Computed values

crystal & symmetry & case & theory & remark & result \\
\hline
low-cristobalite SiO$_{2}$(101) with 4.9 F per nm² & - & ligand transfer F* + Zn(acac)2 → acac* + ZnF(acac), which hands acac to a top Si atom (originally bonded to 3 O and 1 F), cell area 1.63 nm² & r2SCAN+rVV10 & not checked against measurements & reactant adsorption energy before reaction (negative means binding) -0.60 eV; energy of reaction between the separated reactants and the separated products 1.02 eV \\
wurtzite AlN & - & O$_{N}$–Mg$_{Al}$ complex, charge +1, spin 1/2, about Cs symmetry, nucleus: N with 3 Al at 1.91 Å and 1 Mg at 2.21 Å, with the most spin & HSE06 & - & integrated p spin density inside the atomic PAW sphere 0.411 electrons \\
Si-C bond-breaking step in wet etching of low-k OSG (modeled by the SiF$_{3}$-CH$_{3}$ cluster) by aqueous F⁻ & - & 6 added explicit waters, c(etchant) = 1 mol/L, along the associative path & ωB97M-V/SMD//B3LYP-D4 & this method missed its lab check & ΔG of the reactant complex vs. separated reactants (25 °C) 16.4 kJ/mol; free energy of intermediate 1 (adduct) at 25 °C with respect to the separated reactants -9.5 kJ/mol; ΔG(IM2) relative to isolated reactants (adduct, T = 25 °C) 4.1 kJ/mol; G$_{rel}$(TS3) referenced to separated reactants, Si-C bond cleavage plus H transfer, 25 °C 113.8 kJ/mol; relative free energy of the product complex (PC) at 25 °C, with the sum of the isolated reactants set to zero -107.4 kJ/mol \\
a-In–Ga–Zn–O with cation ratio In:Ga:Zn = 3:1:2 & - & In atom (with a share of the trapped electrons; neighbours O at 2.16, 2.21, 2.25 and 2.43 Å; nearest metal Ga at 2.73 Å; 2.66 Å from the defect) at interstitial H (charge -1; as a hydroxyl; nearest metals Ga at 2.6 Å, In at 2.7 Å, In at 2.7 Å, Zn at 2.8 Å and Zn at 2.8 Å) & r2SCAN ΔSCF & not checked against measurements; a learned potential made the glass; metals trap two of the electrons, and in HSE06 such forms are almost never as stable as charge +1; includes a lasting rearrangement of the glass; without the cell's charged background, about 0.2 eV higher per unit of positive charge & E$_{B}$(In 3d) − ⟨E$_{B}$(In 3d, defect-free film)⟩ -0.04 eV \\
melt-quenched amorphous InGaZnO$_{4}$ (quench rate 3 K/ps) & - & O atom (bonded to 1 In, 1 Ga and 1 Zn; 2.44 Å from the defect) at an O vacancy holding one H (charge -1; as H on metal; the missing O was bonded to 1 In, 1 Ga and 2 Zn; nearest metals Zn at 1.3 Å, Ga at 1.9 Å, Zn at 1.9 Å, In at 2.6 Å and Ga at 3.2 Å) & r2SCAN & not checked against measurements; a learned potential made the glass; it may ionize in a larger cell; metals trap two of the electrons, and in HSE06 such forms are almost never as stable as charge +1; without the cell's charged background, about 0.2 eV higher per unit of positive charge; with the core hole its sign may differ & initial-state contribution to the O 1s binding energy shift from the average over O atoms in the defect-free film -0.61 eV; initial-state O 1s core-level binding energy shift relative to the same atom in the defect-free structure -0.35 eV \\
4H-SiC (space group P6₃mc) in which Se replaces 6.25% of the C atoms (3.0×10²¹ cm⁻³) & - & periodically repeated neutral dopants, h site coordinated by 4 Si, r2SCAN lattice constants of the pristine host, site symmetry 3m, no SOC & HSE06 on r2SCAN geometries & not checked against measurements; the structure may be peculiar to so small a cell; another form is close in energy, and other methods may prefer it & doping-induced valence band edge shift (aligned at the host cores) 0.228 eV; remaining spectral weight at the top of the valence band 66 %; projection of the VBM state onto Se 30 % \\
rutile-structured GeO$_{2}$ (110) surface without adsorbates & - & etch step CH3F(g) → CH3 (on 1 O) + F (on 1 Ge) (CH3F breaking its C-F bond), in-plane cell area of 1.07 nm² & r2SCAN+rVV10 & sensitive to the slab's thickness & Δμ$_{z}$ per cell (surface with adsorbed products − initial surface, z pointing out of the surface) 0.28 e Å \\
the reaction SiHCl3* → SiCl3* + H* on Si-terminated NbSi2(10-12) precovered with 16.3 F per nm² & - & 1.53 nm² cell & RPBE//rev-vdW-DF2 & the layer has a lower arrangement that the search missed; the barrier may be too high, as the path starts above the reactants' lowest state; the surface itself rearranges; the layer rearranges into a higher form than its reference, and a lower one may exist; may include a further rebuilding of the surface; the clean surface's value is doubtful & transition-state energy relative to that on the clean surface, both referenced to the gas phase 4.25 eV \\
reaction 2 WOF4(g) + 3/4 Si2H6(g) → W(s) + WO2F2(g) + 3/2 SiF4(g) + 9/4 H2(g) & - & - & RPBE//rev-vdW-DF2 & this method missed its lab check, putting depositions too far uphill & E$_{elec}$(products) − E$_{elec}$(reactants) -3.90 eV; reaction Gibbs energy at 200 °C with all gaseous species at partial pressures of 1 bar -4.91 eV; reaction Gibbs energy at 300 °C with all gaseous species at partial pressures of 1 bar -5.10 eV; reaction Gibbs energy at 400 °C with all gaseous species at partial pressures of 1 bar -5.30 eV \\
amorphous SiO$_{2}$ with an orthorhombic Hf$_{0.5}$Zr$_{0.5}$O$_{2}$(100) overlayer & - & O atom (bonded to 2 Si at 1.70 to 1.75 Å, 1 Zr at 2.33 Å and 1 Hf at 2.59 Å; 2.3 Å from the defect's centre; 0.2 Å into the amorphous SiO2 from the interface) at an O vacancy (charge 0; 0.4 Å into the orthorhombic Hf0.5Zr0.5O2 from the interface) in a stack & HSE06 & one small model of the interface; the alloy is an ordered stand-in & q$_{IAO}$(O) in the ground state -0.86 e \\
CH$_{2}$CHCH on the (101) face of Al/Cu-terminated θ-CuAl$_{2}$ & - & - & rev-vdW-DF2 & this method missed its lab check & ΔE$_{form}$ (ref. CH$_{4}$(g) and H$_{2}$(g)) 3.14 eV \\
4H-SiC & P63mc & Sc on Si's site next to interstitial C, 4H polytype, charge 0, spin 1/2, on the quasi-cubic site of Si, about Cs symmetry, nucleus: C with 3 Si at 1.81 to 1.83 Å and 1 Sc at 2.11 Å, 3.03 Å from the atom with the most spin & PBEsol on HSE06 geometries & - & isotropic ¹³C hyperfine coupling constant 4.57 MHz; dipolar part of the ¹³C hyperfine interaction, (A∥ − A$_{iso}$)/2 4.06 MHz; spin density integrated over the atom's Voronoi cell 0.041 electrons \\
pristine monoclinic HfO$_{2}$(001) & - & surface O atom (bonded to Hf, and to W of the adsorbate; 1.1 Å above the adsorbate-free surface's top heavy atom) beside intact adsorbed WF6, θ = 0.95 nm⁻² & r2SCAN on r2SCAN+rVV10 geometries & the surface is metastable, as it has a lower form; at best metastable, as a reacted form is lower; a bond of the surface opens & ground-state Bader charge of O -0.87 e \\
ordered ZnSe$_{0.25}$S$_{0.75}$ & P$\bar{4}$3m & Sn$_{S}$, atomically ordered alloy & r2SCAN & - & Q$_{Bader}$(Sn), q = +4 1.04 e; Q$_{Bader}$(Sn), q = +2 0.34 e; Q$_{Bader}$(Sn), q = 0 -0.13 e; Q$_{Bader}$(Sn), q = -1 -0.27 e; Q$_{Bader}$(Sn), q = -2 -0.35 e \\
Br-substituted hexagonal La$_{2}$O$_{3}$(0001), initially bare, with 5.8 O per nm² each swapped for 2 Br & - & reaction O(surface) + Br2(g) → 2 Br(surface) + 1/2 O2(g), cell area 1.20 nm² & HSE06//r2SCAN+rVV10 & not checked against measurements; a rebuilt layer, which a real surface needn't reach & integral reaction energy at this coverage, averaged from zero coverage -1.44 eV \\
amorphous In-Ga-Zn oxide (In:Ga:Zn = 1:2:1) & - & Zn atom (bonded to 4 O; 3.81 Å from the defect) at interstitial H (charge -1; as H on metal; nearest metals Zn at 1.7 Å, Ga at 1.9 Å, Zn at 2.4 Å, Ga at 2.5 Å and In at 3.4 Å) & r2SCAN & not checked against measurements; a learned potential made the glass; usually not the lowest form at this charge; without the cell's charged background, about 0.2 eV higher per unit of positive charge; with the core hole its sign may differ & initial-state contribution to the Zn 1s binding energy shift from the average over Zn atoms in the defect-free film -0.15 eV; initial-state Zn 1s core-level binding energy shift relative to the same atom in the defect-free structure -0.36 eV \\
reaction Ru(Me-amd)2(CO)2* + O* → Ru(CH3NC(CH3)NCH2)(Me-amd)(CO)2* + OH* on Ru(0001) & - & Me-amd: N,N'-dimethylacetamidinate & RPBE//rev-vdW-DF2 & the barrier may be far too high, as the path may not begin at the reactant's lowest pose & activation energy relative to the separately adsorbed reactants 1.39 eV \\
gas-phase dissociation Si(OMe)3(acac)⁺ → Si(OMe)3 + acac⁺ (rearranged) & - & acac: acetylacetonato & ωB97M-V//ωB97X-D3(BJ) & not checked against measurements & dissociation energy at 0 K 4.72 eV \\
ordered Mg$_{0.75}$Cd$_{0.25}$Te & P$\bar{4}$3m & Sb$_{Te}$, atomically ordered alloy & r2SCAN+rVV10 with HSE06 band edges & spin-orbit coupling matters here, and is left out; a charge may not be stable; the host's gap may be too narrow; this method missed its lab check & (3+/2+) triple donor level above the valence band 0.01 eV; (3+/2+) triple donor level below the conduction band 2.74 eV; (2+/+) double donor level above the valence band 0.20 eV; (2+/+) double donor level below the conduction band 2.55 eV; (+/0) donor level above the valence band 0.36 eV; (+/0) donor level below the conduction band 2.39 eV \\
intermediate in the gas-phase ligand-exchange reaction Rh(CH$_{3}$)F$_{5}$ + Al(CH$_{3}$)$_{3}$ → Rh(CH$_{3}$)$_{2}$F$_{4}$ + Al(CH$_{3}$)$_{2}$F & - & quartet, whose only reacting bonds are the old Al-C and the new Al-F, off the path & PBE0-D3(BJ)//ωB97X-D3(BJ) & not checked against measurements; a species has a lower, rearranged form; a species is a high-lying quartet, not what would really form & ΔH(298 K) relative to separated reactants -453.1 kJ/mol \\
Si$_{0.5}$Ge$_{0.5}$(100) with all dimers as OH–Si–Ge–H, alternating in orientation along the row & - & Cl atom (in Cl3Ti; bonded to Ti; accepting an H bond from O; one of 3 alike) of the adsorbed product of the step O-H* + TiCl4 → O-TiCl3* + HCl, θ = 0.82 nm⁻² & HSE06 ΔSCF on r2SCAN+rVV10 geometries & not checked against measurements; one random arrangement of the alloy; the product may have lower forms; less sure, as electrons probably drifted into a level that the hole pulls down & Cl 2p3/2 binding energy shift relative to Cl bonded to Ti in gas-phase TiCl$_{4}$ -2.07 eV \\
aqueous-phase reaction between HF and Si(OH)$_{3}$(SiH$_{2}$SiH$_{3}$) forming SiF(OH)$_{3}$ and Si$_{2}$H$_{6}$ & - & 1 M in pure H2O, no dissociation, no explicit solvent waters & LC-ωPBE-D3(BJ)/SMD//B3LYP-D4 & checked against only a few measurements; the continuum hydrates HF too weakly & change in Gibbs energy on reaction at 25 °C -145.6 kJ/mol \\
BN & F-43m & B on N's site, charge 0, spin 1, about Cs symmetry, nucleus: B with 4 B at 1.59 to 1.74 Å, part of the defect and with the most spin & PBEsol on HSE06 geometries & the ground state is unsure & isotropic ¹¹B hyperfine coupling constant 4.35 MHz; ¹¹B anisotropic hyperfine constant b (A∥ = a + 2b) -15.5 MHz; C$_{Q}$(¹¹B) -3.40 MHz; spin density integrated over the atom's Voronoi cell 0.673 electrons \\
a-In–Ga–Zn–O with cation ratio In:Ga:Zn = 3:2:1 & - & In atom (with a share of the trapped electrons; neighbours O at 2.15, 2.31, 2.32, 2.51, 2.55 and 2.65 Å; nearest metal In at 2.95 Å; 2.65 Å from the defect) at interstitial H (charge -1; as a hydroxyl; nearest metals Ga at 2.4 Å, Ga at 2.5 Å, Zn at 2.5 Å, In at 2.7 Å and In at 2.7 Å) & HSE06 on r2SCAN geometries & such values missed their lab check, which had only other elements; a learned potential made the glass; it may ionize in a larger cell; metals trap two of the electrons, and in HSE06 such forms are almost never as stable as charge +1 & C_Q(¹¹⁵In) 255 MHz; η$_{Q}$ 0.71 \\